DFT results

Calculations on InSbSeS2 [P21/m] with r2SCAN+rVV10 yield an electric field gradient Vzz at In of -17.7 ×10²¹ V/m², an EFG asymmetry (In) of 0.35, a modulus of the indium nuclear quadrupole coupling e²Qq/h of 330 MHz, a highest NQR transition frequency for In of 54.4 MHz, an electric field gradient Vzz at Sb of 20.0 ×10²¹ V/m² and an EFG asymmetry (Sb) of 0.92.
With r2SCAN, we obtain for Ti4V3Mn5 [Amm2] an average Bader volume of Ti of 11.5 Å3, an average Bader volume of V of 14.0 Å3 and an average Bader volume of Mn of 16.4 Å3.
With r2SCAN+U, we obtain for LiCr(PO4)F [P-1] a conduction-band density-of-states effective mass of 5.5 m0, an effective density of states at the conduction band edge at 300 K of 3.2e+20 cm^-3, a CB1–CB2 separation within the CBM spin channel of 0.46 eV, an opposite-spin CB edge relative to the overall CB minimum of 1.08 eV, a hole mass of 3.5 m0 and an effective hole mass for density of states calculations of 4.2 m0.
With HSE06, we obtain for Pb2Mn3O8 [C2/m] a computed Eg (direct) of 2.26 eV and a computed Eg (with SOC) of 2.04 eV.